Crystal  Space group  System  Theory  Remark  Result
FeSe$_4$  C2/m, #12  -  PET-OMat-S (machine-learned potential)  without LO-TO splitting  maximum zone-center phonon frequency (no LO-TO splitting) 256 1/cm
C$_{16}$H$_{12}$Se$_2$  P2$_1$, #4  -  HSE06+D3  -  mean atomic volume 11 Å^3/atom
Ti$_2$In  Cmcm, #63  -  r²SCAN  -  heat of formation -0.2 eV per atom
Pb$_3$SnSSe$_3$  Cm, #8  -  MACE-MPA-0 (machine-learned potential)  without LO-TO splitting  maximum zone-center phonon frequency (no LO-TO splitting) 174 1/cm
HfPdAu$_6$  C2/m, #12  C2/m order with 50% unlike pairs  GGA-PBEsol  -  density of electronic states g(E) within roughly 0.4 eV on either side of the Fermi level 0.425 states/eV per atom
Sr$_3$TiFe$_2$O$_9$  P4/mmm, #123  -1.6% uniaxial strain along [110]  GGA-PBEsol  -  magnetic moment 0.4 μB/atom
A15 V$_3$Pt  Pm$\bar{3}$n, #223  at 6 GPa  r²SCAN  -  density of electronic states g(E) within roughly 0.2 eV on either side of the Fermi level 1.343 states/eV per atom
C$_6$H$_{18}$BGaO  P2$_1$/c, #14  -  r2SCAN+D3(BJ)  doubtful: the cell isn't fully relaxed  direction-averaged hole mass m$_h$ (harmonic mean) 4.133 mₑ
Mg$_5$SnS$_4$Te$_2$  P3m1, #156  -  r²SCAN  -  mean atomic volume 28 Å^3/atom
Ba2PdO3  Immm  on the lattice of Sr2PdO3  LAK  -  calculated band gap 0.5 eV
CoNiCl$_6$  P$\bar{3}$1m, #162  -  MS-PBEl  doubtful: the average over energy may be far from the value at the Fermi level itself, and can even change the other way  density of electronic states g(E) within roughly 0.2 eV on either side of the Fermi level 0.485 states/eV per atom
CsUZrTe$_5$  Pmma, #51  -  TM  -  calculated band gap 0.0 eV
La$_3$YIn$_4$  P4/mmm, #123  -  OFR2  -  calculated band gap 0.0 eV
HgCd4Se5  I-4  -  GGA-PBEsol  -  calculated smallest valence-to-conduction band gap at the same k-point 0.164 eV
La$_2$Cd$_2$Ge  Cmcm, #63  +0.75% uniaxial strain along [100]  MACE-MPA-0 (machine-learned potential)  -  mean atomic volume 29 Å^3/atom
Cu$_2$Se$_3$  Cmcm, #63  +2.4% biaxial strain in the (010) plane  r2SCAN+rVV10  -  longest Cu bond length in the first coordination shell 2.704 Å; ε$_⊥$ (normal to the (010) plane) -2.779 %
ordered In$_{0.1}$Ga$_{0.1}$Al$_{0.8}$As$_{0.4}$P$_{0.6}$  Pm, #6  -  PET-MAD-S 1.6 (machine-learned potential)  -  Debye temperature from elastic constants 418.4 K
Fe$_7$SnAl$_4$  P$\bar{3}$m1, #164  -  HSE  doubtful  mean atomic volume 14 Å^3/atom
Ni$_3$AuSn$_2$Sb  Cm, #8  -  GGA-PBEsol  -  heat of formation -0.2 eV per atom
Ca$_2$CN$_2$H$_2$  P$\bar{3}$m1, #164  -  GGA-PBEsol  -  mean atomic volume 14 Å^3/atom
Mg3GaSn4  Pmmm  +1% biaxial strain in the (001) plane  SevenNet-l3i5 (machine-learned potential)  -  mean atomic volume 24 Å^3/atom
Zr$_6$FeGa$_5$  Immm, #71  -  HSE  -  density of electronic states g(E) within roughly 0.4 eV on either side of the Fermi level 0.502 states/eV per atom; spin polarization around the Fermi energy 3.68 %; largest atomic spin magnetic moment 2.917 μ_B
IrCoNi$_4$Al$_6$  I4mm, #107  -  GGA-PBEsol  without LO-TO splitting  maximum zone-center phonon frequency (no LO-TO splitting) 377 1/cm
ordered Mg$_{0.4}$Cd$_{0.2}$Zn$_{0.4}$O  I$\bar{4}$m2, #119  -  r²SCAN  -  heat of formation -2.0 eV per atom
Mg2Hg2SSe3  R3m  -  GGA-PBEsol  -  bulk modulus B 51 GPa
CrCo$_2$Ge  P4/mmm, #123  at 4 GPa  MS-B86bl  -  magnetic moment 1.0 μB/atom
Tl$_5$Sn$_3$  P4/mmm, #123  -  HSE  doubtful: it relaxed to a cell whose proportions differ from the given one's by over 8%  calculated band gap 0.0 eV
HfIr$_7$  Fm$\bar{3}$m, #225  -  DFT-LDA  -  mean atomic volume 14 Å^3/atom
GdAgOSe  P4/nmm, #129  +4.5% biaxial strain in the (001) plane  r²SCAN  -  mean atomic volume 19 Å^3/atom
Cu2ZnSiS4  Pc  -  HSE  -  minimum first-shell coordination distance d$_{min}$ of S 2.134 Å; longest S bond length in the first coordination shell 2.376 Å
Hf$_2$MoPt  P4/mmm, #123  -  BEEF-vdW  without LO-TO splitting  maximum zone-center phonon frequency (no LO-TO splitting) 195 1/cm
GaVO$_4$  C2/m, #12  -  r²SCAN  -  mean atomic volume 11 Å^3/atom